At the r²SCAN level, the 12 O atoms (those within 4 Å of the defect) at interstitial H (charge -1; as H on metal; nearest metals In at 1.9 Å, In at 2.1 Å, Ga at 3.1 Å, Ga at 3.1 Å and Zn at 3.4 Å) in amorphous InGaZnO4 of low density (5.24 g/cm³) (remark: not checked against measurements; a learned potential made the glass; usually not the lowest form at this charge; without the cell's charged background, about 0.2 eV higher per unit of positive charge) shows an average initial-state O 1s BE shift vs. the same atoms in the defect-free cell of -0.15 eV. According to r²SCAN, the 11 O atoms (those within 4 Å of the defect) at interstitial H (charge -1; as H on metal; nearest metals In at 1.8 Å, Zn at 2.1 Å, In at 2.6 Å, Zn at 2.8 Å and In at 3.0 Å) in a-InGaZnO (In:Ga:Zn = 4:1:1) (remark: not checked against measurements; a learned potential made the glass; usually not the lowest form at this charge; without the cell's charged background, about 0.2 eV higher per unit of positive charge) has an average initial-state O 1s BE shift vs. the same atoms in the defect-free cell of -0.09 eV. According to r²SCAN, the 11 non-hydroxyl O atoms (those within 4 Å of the defect) at interstitial H (charge +1; as a hydroxyl; nearest metals Zn at 2.4 Å, Zn at 2.4 Å, Zn at 2.4 Å, In at 2.5 Å and In at 2.7 Å) in amorphous ternary oxide containing indium and zinc in a mole ratio of 1 to 3 (remark: not checked against measurements; a learned potential made the glass; without the cell's charged background, about 0.2 eV higher per unit of positive charge) has an average initial-state O 1s BE shift vs. the same atoms in the defect-free cell of 0.08 eV. According to r²SCAN, the 11 O atoms (those within 4 Å of the defect) at an O vacancy (charge 0; the missing O was bonded to 4 In; nearest metals In at 2.0 Å, In at 2.1 Å, In at 2.3 Å, In at 2.4 Å and In at 3.5 Å) in amorphous ternary oxide containing indium and zinc in a mole ratio of 5 to 1 (remark: not checked against measurements; a learned potential made the glass; it may ionize in a larger cell) has an average initial-state O 1s BE shift vs. the same atoms in the defect-free cell of 0.06 eV. At the r²SCAN level, the 12 O atoms (those within 4 Å of the defect) at an O vacancy (charge +2; the missing O was bonded to 1 In, 1 Ga and 2 Zn; nearest metals Zn at 1.8 Å, In at 2.3 Å, Zn at 2.5 Å, Zn at 3.0 Å and Ga at 3.1 Å) in a-InGaZnO (In:Ga:Zn = 1:1:2) (remark: not checked against measurements; a learned potential made the glass; includes a lasting rearrangement of the glass; without the cell's charged background, about 0.2 eV higher per unit of positive charge) shows an average initial-state O 1s BE shift vs. the same atoms in the defect-free cell of 0.11 eV. According to r²SCAN, the 13 non-hydroxyl O atoms (those within 4 Å of the defect) at interstitial H (charge +1; as a hydroxyl; nearest metals Zn at 2.5 Å, Zn at 2.6 Å, In at 2.6 Å, In at 2.6 Å and Zn at 2.8 Å) in amorphous ternary oxide containing indium and zinc in a mole ratio of 1 to 2 (remark: not checked against measurements; a learned potential made the glass; without the cell's charged background, about 0.2 eV higher per unit of positive charge) has an average initial-state O 1s BE shift vs. the same atoms in the defect-free cell of 0.12 eV. At the r²SCAN level, the 11 O atoms (those within 4 Å of the defect) at interstitial H (charge -1; as H on metal; nearest metals Ga at 1.6 Å, In at 2.7 Å, Zn at 2.8 Å, In at 3.1 Å and Ga at 3.5 Å) in a-InGaZnO (In:Ga:Zn = 2:2:1) (remark: not checked against measurements; a learned potential made the glass; usually not the lowest form at this charge; includes a lasting rearrangement of the glass; without the cell's charged background, about 0.2 eV higher per unit of positive charge) shows an average initial-state O 1s BE shift vs. the same atoms in the defect-free cell of 0.01 eV. According to r²SCAN, the 11 O atoms (those within 4 Å of the defect) at an O vacancy holding one H (charge +1; as H on metal; the missing O was bonded to 2 Ga and 1 Zn; nearest metals Ga at 1.8 Å, Zn at 1.9 Å, Ga at 2.6 Å, Ga at 2.7 Å and Ga at 3.7 Å) in a-InGaZnO (In:Ga:Zn = 2:1:1) (remark: not checked against measurements; a learned potential made the glass; without the cell's charged background, about 0.2 eV higher per unit of positive charge) has an average initial-state O 1s BE shift vs. the same atoms in the defect-free cell of 0.10 eV. According to r²SCAN, the 12 O atoms (those within 4 Å of the defect) at interstitial H (charge -1; as H on metal; nearest metals Ga at 1.6 Å, In at 2.5 Å, Ga at 3.0 Å, Ga at 3.2 Å and Ga at 3.5 Å) in amorphous ternary oxide containing indium and gallium in a mole ratio of 1 to 5 (remark: not checked against measurements; a learned potential made the glass; usually not the lowest form at this charge; without the cell's charged background, about 0.2 eV higher per unit of positive charge) has an average initial-state O 1s BE shift vs. the same atoms in the defect-free cell of -0.18 eV. At the r²SCAN level, the 11 O atoms (those within 4 Å of the defect) at interstitial H (charge -1; as H on metal; nearest metals Ga at 1.6 Å, Ga at 1.7 Å, Ga at 2.5 Å, Ga at 2.6 Å and Ga at 3.2 Å) in amorphous Ga$_2$O$_3$ (remark: not checked against measurements; a learned potential made the glass; usually not the lowest form at this charge; without the cell's charged background, about 0.2 eV higher per unit of positive charge) shows an average initial-state O 1s BE shift vs. the same atoms in the defect-free cell of -0.28 eV. At the r²SCAN level, the 17 non-hydroxyl O atoms (those within 4 Å of the defect) at an O vacancy holding two H (charge +2; as one H on metal and a hydroxyl; the missing O was bonded to 4 Zn; nearest metals Zn at 2.0 Å, Zn at 2.3 Å, Zn at 2.3 Å, Zn at 2.3 Å and Zn at 3.5 Å) in a-InGaZnO (In:Ga:Zn = 1:1:4) (remark: not checked against measurements; a learned potential made the glass; without the cell's charged background, about 0.2 eV higher per unit of positive charge) shows an average initial-state O 1s BE shift vs. the same atoms in the defect-free cell of 0.05 eV.